DFT results

Compound & Symmetry & System & Functional & Result \\
\hline
Al4Cu2Fe(10-11) surface & #166 & 10.5-Å-thick slab & DFT (r2SCAN) & surface energy 1.63 J/m2 \\
Hf3Co2Ge4(010) surface & #12 & 4.0-Å-thick slab & DFT (PBEsol) & density of states within about 0.2 eV of the Fermi level 0.793 states/eV per atom \\
MgScPt & P-62m & (10-10) surface, 18.4 Å film & hybrid DFT (HSE06) & density of states within about 0.2 eV of the Fermi level 0.545 states/eV per atom \\
Hf2VS4Te2 & C2/m & - & HSE06+D3(BJ) & magnetic moment 0.21 μB/atom \\